Calculated properties

At the r²SCAN molecular dynamics level, the recoil ejection of Hf from the surface of a-HfO2 carrying 6.7 OH nm⁻², 3.3 nm⁻² of which were then replaced by Br (kick along the outward normal to the Hf atom, which has 5 Hf-O and 2 Hf-Br bonds to the surface and lies 3.55 Å below the highest atom, 1.19 nm² cell at 0 K, one trajectory after a recoil of 22.43 eV, the departing fragment being the kicked atoms with any ligands that hung on them, less any that have broken away) (remark: may be off, as the trajectory didn't conserve energy well; a learned potential made the glass) shows a normal kinetic energy of the departing fragment at 98.22 fs of 5.06 eV, a normal kinetic energy of the departing fragment at 122.08 fs of 3.64 eV, a normal kinetic energy of the departing fragment at 154.51 fs of 1.91 eV, a normal kinetic energy of the departing fragment at 201.05 fs of 0.64 eV, a normal kinetic energy of the departing fragment at 253.46 fs of 0.96 eV and a normal kinetic energy of the departing fragment at 296.09 fs of 1.86 eV.